PBEsol run on As1 Ga2 In3 N4 [R3m, rhombohedral], [0001] axis strained uniaxially by +1.5% finished: lowest Γ-point phonon frequency excluding acoustic modes (imaginary reported as negative) = 42.74 cm-1
PBEsol run on ordered Mg₀.₂₅Cd₀.₇₅O [P4̄3m, cubic] finished: theoretical energy gap = 0.40 eV